Calculations on double perovskite barium erbium niobate with r²SCAN yield a bulk modulus of 154 GPa.

With r²SCAN, we obtain for Cr2Mn2Fe2GeSi (P-4m2, No. 115) a bulk modulus of 107 GPa.

Calculations on La2Bi2O7 (P2_1, No. 4) with r²SCAN yield a bulk modulus of 106 GPa.

With r²SCAN, we obtain for Na6H5F (C2/m, No. 12) a bulk modulus of 28 GPa.

Calculations on rubidium hexahydroxostannate (R-3, No. 148) with r²SCAN yield a bulk modulus of 32 GPa.

With r²SCAN, we obtain for Ti2WIn (P4/mmm) a bulk modulus of 145 GPa.

Calculations on Rb2VO(P2O7) (P212121) with r2SCAN+U yield a bulk modulus of 34 GPa.

Calculations on C12H23NO6 (P1, No. 1) with r2SCAN+rVV10 yield a bulk modulus of 12 GPa.

With r²SCAN, we obtain for zirconium molybdate phosphate (Pbcn, No. 60) a bulk modulus of 67 GPa.

With r²SCAN, we obtain for Sc4Ni2InSi4 (C2/m, No. 12) a bulk modulus of 117 GPa.

Calculations on Ba2PdP2 (C2/m, No. 12) with r2SCAN+rVV10 yield a bulk modulus of 58 GPa.

Calculations on CaRuAl11 (C2/m, No. 12) with r²SCAN yield a bulk modulus of 95 GPa.

With r2SCAN+rVV10, we obtain for C13H16N4O3 (P-1, No. 2) a bulk modulus of 16 GPa.

Calculations on BiZnIn2O6 (R3, No. 146) with r²SCAN yield a bulk modulus of 154 GPa.

With r²SCAN, we obtain for Hg2P3Cl (C2/c, No. 15) a bulk modulus of 56 GPa.

Calculations on Ca5Cu2Ag (I4/mcm, No. 140) with r²SCAN yield a bulk modulus of 33 GPa.

With r²SCAN, we obtain for BaGaIO6 (P312, No. 149) a bulk modulus of 98 GPa.

With r2SCAN+U+rVV10, we obtain for RbCrCl3 (C2/c) a bulk modulus of 20 GPa.

Calculations on C14H18CoN12O8 (P-1) with r2SCAN+rVV10 yield a bulk modulus of 16 GPa.

Calculations on BaPd2Al (Pmmn, No. 59) with r²SCAN yield a bulk modulus of 55 GPa.

With r²SCAN, we obtain for HfTaCN (R3m, No. 160) a bulk modulus of 298 GPa.

With r2SCAN+rVV10, we obtain for MnW2Se2S4 (Pc, No. 7) a bulk modulus of 50 GPa.

Calculations on C12H10Cl3N2Sb (P-1) with r2SCAN+rVV10 yield a bulk modulus of 18 GPa.

Calculations on BaY2Ge3O10 (P2_1/m, No. 11) with r²SCAN yield a bulk modulus of 95 GPa.

With r2SCAN+rVV10, we obtain for MgCd4Te5 (R3m, No. 160) a bulk modulus of 42 GPa.

With r²SCAN, we obtain for RaGe6N8 (Imm2, No. 44) a bulk modulus of 134 GPa.

With r2SCAN+U, we obtain for W3O8 (P2/c) a bulk modulus of 131 GPa.

With r2SCAN+rVV10, we obtain for InSn2I5 (I4/mcm) a bulk modulus of 16 GPa.

Calculations on K2Mg2TeO6 (C2/m) with r²SCAN yield a bulk modulus of 82 GPa.

With r²SCAN, we obtain for Bi3O4Cl (C2/c) a bulk modulus of 40 GPa.

With r²SCAN, we obtain for WMoIrPt (Pmmm, No. 47) a bulk modulus of 329 GPa.

Calculations on YIrSn (Pnma, No. 62) with r²SCAN yield a bulk modulus of 129 GPa.